DFT results

a-InGaZnO<sub>4</sub> (low density, 5.24 g/cc), O atom (neighbours Ga at 1.83 Å (which has 4 O), Zn at 1.88 Å (2 O), In at 2.14 Å (5 O); 2.95 Å from the defect) at an O vacancy holding one H (charge 0; as H on metal; the missing O was bonded to 2 In, 1 Ga and 1 Zn; nearest metals Zn at 1.7 Å, Ga at 1.9 Å, In at 2.3 Å, In at 2.6 Å and In at 3.9 Å)
functional: HSE06 on r2SCAN geometries
remark: not checked against measurements; a learned potential made the glass; this form is never the stable one in HSE06
isotropic hyperfine interaction constant of the ¹⁷O nucleus: -9.6 MHz
oxygen-17 principal hyperfine parameter A of smallest magnitude: -3.9 MHz
¹⁷O hyperfine principal value (intermediate in magnitude): -4.1 MHz
oxygen-17 principal hyperfine parameter A of largest magnitude: -20.9 MHz

amorphous ternary oxide containing gallium and zinc in a mole ratio of 1 to 2, O atom (neighbours Ga at 1.88 Å (which has 4 O), Zn at 2.01 Å (3 O), Zn at 2.06 Å (4 O), Zn at 2.10 Å (4 O); 2.31 Å from the defect) at an O vacancy holding one H (charge 0; as H on metal; the missing O was bonded to 2 Ga and 1 Zn; nearest metals Zn at 1.6 Å, Ga at 2.0 Å, Ga at 2.6 Å, Ga at 3.2 Å and Zn at 3.2 Å)
functional: HSE06 on r2SCAN geometries
remark: not checked against measurements; a learned potential made the glass; it may ionize in a larger cell; this form is never the stable one in HSE06
isotropic hyperfine interaction constant of the ¹⁷O nucleus: -72.4 MHz
oxygen-17 principal hyperfine parameter A of smallest magnitude: -58.6 MHz
¹⁷O hyperfine principal value (intermediate in magnitude): -59.2 MHz
oxygen-17 principal hyperfine parameter A of largest magnitude: -99.4 MHz

amorphous Ga-Zn oxide (Ga:Zn = 1:1), O atom (neighbours Ga at 1.85 Å (which has 4 O), Ga at 1.90 Å (4 O), Ga at 1.93 Å (3 O); 3.18 Å from the defect) at an O vacancy holding one H (charge 0; as H on metal; the missing O was bonded to 1 Ga and 3 Zn; nearest metals Zn at 1.8 Å, Zn at 1.9 Å, Ga at 1.9 Å, Ga at 2.9 Å and Zn at 3.0 Å)
functional: LAK on r2SCAN geometries
remark: not checked against measurements; a learned potential made the glass; it may ionize in a larger cell; this form is never the stable one in HSE06
isotropic hyperfine interaction constant of the ¹⁷O nucleus: -110 MHz
oxygen-17 principal hyperfine parameter A of smallest magnitude: -102 MHz
¹⁷O hyperfine principal value (intermediate in magnitude): -103 MHz
oxygen-17 principal hyperfine parameter A of largest magnitude: -125 MHz

amorphous ternary oxide containing indium and gallium in a mole ratio of 1 to 2, O atom (neighbours Ga at 1.84 Å (which has 3 O), Ga at 1.85 Å (4 O), In at 2.21 Å (6 O); 2.74 Å from the defect) at an O vacancy (charge +1; the missing O was bonded to 1 In and 2 Ga; nearest metals Ga at 1.6 Å, In at 1.8 Å, Ga at 2.6 Å, Ga at 3.3 Å and In at 3.4 Å)
functional: r2SCAN
remark: not checked against measurements; a learned potential made the glass; this form is never the stable one in HSE06
isotropic hyperfine interaction constant of the ¹⁷O nucleus: -35.4 MHz
oxygen-17 principal hyperfine parameter A of smallest magnitude: -23.6 MHz
¹⁷O hyperfine principal value (intermediate in magnitude): -23.9 MHz
oxygen-17 principal hyperfine parameter A of largest magnitude: -58.8 MHz

amorphous ternary oxide containing indium and zinc in a mole ratio of 1 to 2, O atom (neighbours Zn at 1.91 Å (which has 4 O), Zn at 2.00 Å (4 O), In at 2.15 Å (5 O), In at 2.27 Å (4 O); 2.49 Å from the defect) at an O vacancy with one H 3.9 Å away (charge 0; as H on metal; the missing O was bonded to 1 In and 3 Zn; the metals nearest to the vacant site are In at 1.9 Å, Zn at 1.9 Å, In at 2.4 Å, In at 2.6 Å and Zn at 3.2 Å)
functional: LAK on r2SCAN geometries
remark: not checked against measurements; a learned potential made the glass; it may ionize in a larger cell; this form is never the stable one in HSE06
isotropic hyperfine interaction constant of the ¹⁷O nucleus: -66.1 MHz
oxygen-17 principal hyperfine parameter A of smallest magnitude: -53.0 MHz
¹⁷O hyperfine principal value (intermediate in magnitude): -53.6 MHz
oxygen-17 principal hyperfine parameter A of largest magnitude: -91.7 MHz

amorphous ternary oxide containing indium and gallium in a mole ratio of 1 to 5, O atom (neighbours Ga at 1.83 Å (which has 4 O), Ga at 1.87 Å (3 O), Ga at 1.95 Å (5 O); 3.24 Å from the defect) at an O vacancy holding one H (charge 0; as H on metal; the missing O was bonded to 3 Ga; nearest metals Ga at 1.9 Å, Ga at 1.9 Å, Ga at 2.5 Å, Ga at 3.3 Å and Ga at 3.5 Å)
functional: HSE06 on r2SCAN geometries
remark: not checked against measurements; a learned potential made the glass; this form is never the stable one in HSE06
isotropic hyperfine interaction constant of the ¹⁷O nucleus: -56.3 MHz
oxygen-17 principal hyperfine parameter A of smallest magnitude: -47.5 MHz
¹⁷O hyperfine principal value (intermediate in magnitude): -47.8 MHz
oxygen-17 principal hyperfine parameter A of largest magnitude: -73.7 MHz

amorphous Ga-Zn oxide (Ga:Zn = 1:5), O atom (neighbours Zn at 1.90 Å (which has 4 O), Zn at 1.96 Å (3 O), Zn at 2.01 Å (4 O); 1.62 Å from the defect) at an O vacancy holding one H (charge 0; as H on metal; the missing O was bonded to 2 Ga and 1 Zn; nearest metals Ga at 1.9 Å, Ga at 2.1 Å, Zn at 2.5 Å, Zn at 2.8 Å and Zn at 2.8 Å)
functional: HSE06 on r2SCAN geometries
remark: not checked against measurements; a learned potential made the glass; it may ionize in a larger cell; this form is never the stable one in HSE06
isotropic hyperfine interaction constant of the ¹⁷O nucleus: -42.0 MHz
oxygen-17 principal hyperfine parameter A of smallest magnitude: -27.4 MHz
¹⁷O hyperfine principal value (intermediate in magnitude): -27.9 MHz
oxygen-17 principal hyperfine parameter A of largest magnitude: -70.8 MHz

amorphous Ga-Zn oxide (Ga:Zn = 2:1), O atom (neighbours Ga at 1.81 Å (which has 4 O), Ga at 1.85 Å (3 O), Zn at 1.99 Å (4 O); 3.6 Å from the defect) at an O vacancy holding one H (charge 0; as H on metal; the missing O was bonded to 2 Ga and 1 Zn; nearest metals Ga at 1.7 Å, Ga at 1.9 Å, Zn at 2.0 Å, Zn at 3.1 Å and Ga at 3.3 Å)
functional: r2SCAN
remark: not checked against measurements; a learned potential made the glass; it may ionize in a larger cell; this form is never the stable one in HSE06
isotropic hyperfine interaction constant of the ¹⁷O nucleus: -105 MHz
oxygen-17 principal hyperfine parameter A of smallest magnitude: -97.0 MHz
¹⁷O hyperfine principal value (intermediate in magnitude): -97.0 MHz
oxygen-17 principal hyperfine parameter A of largest magnitude: -120 MHz

amorphous ternary oxide containing gallium and zinc in a mole ratio of 5 to 1, O atom (neighbours Ga at 1.89 Å (which has 4 O), Ga at 1.94 Å (4 O), Zn at 2.01 Å (4 O); 2.6 Å from the defect) at an O vacancy with one H 2.3 Å away (charge 0; as H on metal; the missing O was bonded to 3 Ga; the metals nearest to the vacant site are Ga at 1.6 Å, Ga at 1.7 Å, Ga at 1.9 Å, Zn at 3.2 Å and Ga at 3.3 Å)
functional: r2SCAN
remark: not checked against measurements; a learned potential made the glass; this form is never the stable one in HSE06
isotropic hyperfine interaction constant of the ¹⁷O nucleus: -195 MHz
oxygen-17 principal hyperfine parameter A of smallest magnitude: -177 MHz
¹⁷O hyperfine principal value (intermediate in magnitude): -178 MHz
oxygen-17 principal hyperfine parameter A of largest magnitude: -228 MHz

amorphous Ga2O3, O atom (neighbours Ga at 1.85 Å (which has 4 O), Ga at 1.88 Å (3 O), Ga at 1.90 Å (5 O); 5.4 Å from the defect) at an O vacancy holding one H (charge 0; as H on metal; the missing O was bonded to 3 Ga; nearest metals Ga at 2.0 Å, Ga at 2.1 Å, Ga at 2.1 Å, Ga at 3.0 Å and Ga at 3.2 Å)
functional: HSE06 on r2SCAN geometries
remark: not checked against measurements; a learned potential made the glass; this form is never the stable one in HSE06
isotropic hyperfine interaction constant of the ¹⁷O nucleus: -44.7 MHz
oxygen-17 principal hyperfine parameter A of smallest magnitude: -34.3 MHz
¹⁷O hyperfine principal value (intermediate in magnitude): -34.6 MHz
oxygen-17 principal hyperfine parameter A of largest magnitude: -65.3 MHz

a-In–Ga–Zn–O with cation ratio In:Ga:Zn = 1:1:2, O atom (neighbours Zn at 1.95 Å (which has 4 O), In at 2.16 Å (5 O), In at 2.17 Å (5 O); 3.26 Å from the defect) at an O vacancy with one H 3.6 Å away (charge 0; as H on metal; the missing O was bonded to 1 In, 1 Ga and 2 Zn; the metals nearest to the vacant site are In at 2.0 Å, In at 2.0 Å, Zn at 2.1 Å, Ga at 2.6 Å and Zn at 3.3 Å)
functional: LAK on r2SCAN geometries
remark: not checked against measurements; a learned potential made the glass; it may ionize in a larger cell; this form is never the stable one in HSE06
isotropic hyperfine interaction constant of the ¹⁷O nucleus: -80.0 MHz
oxygen-17 principal hyperfine parameter A of smallest magnitude: -72.0 MHz
¹⁷O hyperfine principal value (intermediate in magnitude): -72.0 MHz
oxygen-17 principal hyperfine parameter A of largest magnitude: -96.0 MHz

a-In–Ga–Zn–O with cation ratio In:Ga:Zn = 1:4:1, O atom (neighbours Ga at 1.78 Å (which has 3 O), Zn at 1.94 Å (5 O), Zn at 2.03 Å (5 O); 3.08 Å from the defect) at an O vacancy holding one H (charge 0; as H on metal; the missing O was bonded to 1 In and 2 Ga; nearest metals Ga at 1.7 Å, In at 2.2 Å, Ga at 2.9 Å, Ga at 3.2 Å and Ga at 3.6 Å)
functional: LAK on r2SCAN geometries
remark: not checked against measurements; a learned potential made the glass; it may ionize in a larger cell; this form is never the stable one in HSE06
isotropic hyperfine interaction constant of the ¹⁷O nucleus: -44.7 MHz
oxygen-17 principal hyperfine parameter A of smallest magnitude: -28.7 MHz
¹⁷O hyperfine principal value (intermediate in magnitude): -28.9 MHz
oxygen-17 principal hyperfine parameter A of largest magnitude: -76.6 MHz

amorphous ternary oxide containing indium and gallium in a mole ratio of 3 to 1, O atom (neighbours In at 2.06 Å (which has 6 O), In at 2.07 Å (6 O), In at 2.14 Å (4 O); 3.14 Å from the defect) at an O vacancy with one H 3.4 Å away (charge 0; as H on metal; the missing O was bonded to 2 In and 1 Ga; the metals nearest to the vacant site are In at 2.0 Å, In at 2.1 Å, In at 3.4 Å, In at 3.5 Å and In at 3.7 Å)
functional: HSE06 on r2SCAN geometries
remark: not checked against measurements; a learned potential made the glass; this form is never the stable one in HSE06
isotropic hyperfine interaction constant of the ¹⁷O nucleus: -59.5 MHz
oxygen-17 principal hyperfine parameter A of smallest magnitude: -44.3 MHz
¹⁷O hyperfine principal value (intermediate in magnitude): -44.3 MHz
oxygen-17 principal hyperfine parameter A of largest magnitude: -89.9 MHz

a-In–Ga–Zn–O with cation ratio In:Ga:Zn = 1:3:6, O atom (neighbours Ga at 1.89 Å (which has 5 O), Ga at 1.90 Å (3 O), In at 2.16 Å (6 O), Zn at 2.32 Å (5 O); 3.0 Å from the defect) at an O vacancy with one H 2.3 Å away (charge 0; as H on metal; the missing O was bonded to 1 Ga and 2 Zn; the metals nearest to the vacant site are Ga at 1.7 Å, Zn at 1.8 Å, Zn at 2.2 Å, Zn at 2.6 Å and Ga at 3.2 Å)
functional: LAK on r2SCAN geometries
remark: not checked against measurements; a learned potential made the glass; this form is never the stable one in HSE06
isotropic hyperfine interaction constant of the ¹⁷O nucleus: -40.5 MHz
oxygen-17 principal hyperfine parameter A of smallest magnitude: -33.8 MHz
¹⁷O hyperfine principal value (intermediate in magnitude): -34.0 MHz
oxygen-17 principal hyperfine parameter A of largest magnitude: -53.8 MHz

amorphous ternary oxide containing indium and gallium in a mole ratio of 1 to 1, O atom (neighbours Ga at 1.91 Å (which has 4 O), In at 2.05 Å (4 O), In at 2.19 Å (5 O); 3.4 Å from the defect) at an O vacancy with one H 3.4 Å away (charge 0; as H on metal; the missing O was bonded to 3 In and 1 Ga; the metals nearest to the vacant site are In at 1.6 Å, Ga at 2.2 Å, In at 2.3 Å, In at 3.3 Å and Ga at 3.6 Å)
functional: HSE06 on r2SCAN geometries
remark: not checked against measurements; a learned potential made the glass; this form is never the stable one in HSE06
isotropic hyperfine interaction constant of the ¹⁷O nucleus: -36.6 MHz
oxygen-17 principal hyperfine parameter A of smallest magnitude: -25.1 MHz
¹⁷O hyperfine principal value (intermediate in magnitude): -25.5 MHz
oxygen-17 principal hyperfine parameter A of largest magnitude: -59.3 MHz

a-In–Ga–Zn–O with cation ratio In:Ga:Zn = 3:1:1, O atom (neighbours Ga at 1.86 Å (which has 4 O), Ga at 1.91 Å (3 O), In at 2.07 Å (5 O); 2.64 Å from the defect) at an O vacancy with one H 2.4 Å away (charge 0; as H on metal; the missing O was bonded to 3 In and 1 Ga; the metals nearest to the vacant site are Ga at 1.6 Å, In at 2.3 Å, In at 2.5 Å, In at 3.6 Å and Ga at 3.8 Å)
functional: r2SCAN
remark: not checked against measurements; a learned potential made the glass; it may ionize in a larger cell; this form is never the stable one in HSE06
isotropic hyperfine interaction constant of the ¹⁷O nucleus: -130 MHz
oxygen-17 principal hyperfine parameter A of smallest magnitude: -121 MHz
¹⁷O hyperfine principal value (intermediate in magnitude): -121 MHz
oxygen-17 principal hyperfine parameter A of largest magnitude: -150 MHz